H–Si–Si(O)–OCH3 dimer (strain ε = −0.5%) / DFT (PBE) / strain plus steric repulsion energy: 0.88 eV per dimer / ionization potential (IP): 4.29 eV
H2N–Si–O–Si–CH3 dimers / DFT (PBE) / strain plus steric repulsion energy: 0.30 eV per dimer / ionization potential (IP): 3.89 eV
F–Si–O–Si(CH2)(O)–NH2 surface dimer (ε = +0.1%) / DFT (PBE) / strain plus steric repulsion energy: 1.18 eV per dimer / ionization potential (IP): 4.23 eV
HO-Si-O-Si-OH surface dimer (ε = −1%) / DFT (PBE) / strain plus steric repulsion energy: -0.43 eV per dimer / ionization potential (IP): 4.73 eV
H3C–Si–NH–Si–CH3 dimers at +1% strain / DFT (PBE) / strain plus steric repulsion energy: 0.81 eV per dimer / ionization potential (IP): 3.45 eV
HO–Si(NH)–CH2–Si–OCH3 dimer under +1.5% strain / DFT (PBE) / strain plus steric repulsion energy: 1.28 eV per dimer / ionization potential (IP): 3.31 eV
NC–Si–S–Si–F surface dimer under +1.5% strain / DFT (PBE) / strain plus steric repulsion energy: 0.62 eV per dimer
dimer configuration F-Si-NH-Si(O)(O)-F with −1% applied strain / DFT (PBE) / strain plus steric repulsion energy: 0.33 eV per dimer / ionization potential (IP): 5.36 eV
Si–NH–Si(O) dimer with HS– (left) and –PH2 (right) terminal groups / DFT (PBE) / strain plus steric repulsion energy: 1.12 eV per dimer
surface with H-Si-O-Si-PH2 dimer units / DFT (PBE) / strain plus steric repulsion energy: 0.27 eV per dimer
HO–Si(NH)(O)–CH2–Si–H dimers at −1% strain / DFT (PBE) / strain plus steric repulsion energy: 1.28 eV per dimer / ionization potential (IP): 4.22 eV
dimer-reconstructed surface with H2P–Si–Si(O)(O)–OCH3 units / DFT (PBE) / strain plus steric repulsion energy: 0.66 eV per dimer / ionization potential (IP): 4.23 eV
HO–Si–CH2–Si(O)–OH dimers at −1% strain / DFT (PBE) / strain plus steric repulsion energy: 0.71 eV per dimer / ionization potential (IP): 5.18 eV
HS-Si-O-Si-NH2 surface dimer (ε = +0.5%) / DFT (PBE) / strain plus steric repulsion energy: 0.06 eV per dimer
dimerized Si surface with each dangling bond capped by Cl / DFT (PBE) / strain plus steric repulsion energy: 0.13 eV per dimer
H3CO–Si(NH)–O–Si(O)–OCH3 dimers at +2% strain / DFT (PBE) / strain plus steric repulsion energy: 1.01 eV per dimer / ionization potential (IP): 3.60 eV
sulfur-bridged dimer Cl-Si(O)(O)-S-Si-OH strained by −1.2% / DFT (PBE) / strain plus steric repulsion energy: 1.12 eV per dimer / ionization potential (IP): 4.98 eV
F–Si–CH2–Si–Br dimer under +1% strain / DFT (PBE) / strain plus steric repulsion energy: 0.54 eV per dimer / ionization potential (IP): 5.35 eV
H2N–Si–O–Si(O)(O)–CCH dimers at +1% strain / DFT (PBE) / strain plus steric repulsion energy: 0.43 eV per dimer / ionization potential (IP): 3.66 eV
+0.5% strained surface with H–Si(NH)–Si–OH dimers / DFT (PBE) / strain plus steric repulsion energy: 1.18 eV per dimer / ionization potential (IP): 4.15 eV
H3C–Si(O)(O)–Si–H surface dimer at −1.5% strain / DFT (PBE) / strain plus steric repulsion energy: 0.93 eV per dimer / ionization potential (IP): 3.92 eV
H-Si-CH2-Si(O)-OCH3 dimer structure at a strain of −1% / DFT (PBE) / strain plus steric repulsion energy: 1.11 eV per dimer / ionization potential (IP): 3.52 eV
surface of H2N–Si–O–Si(O)–H dimers (strain ε = +1.5%) / DFT (PBE) / strain plus steric repulsion energy: 0.50 eV per dimer
H3CO–Si–O–Si(CH2)–SH dimers / DFT (PBE) / strain plus steric repulsion energy: 1.13 eV per dimer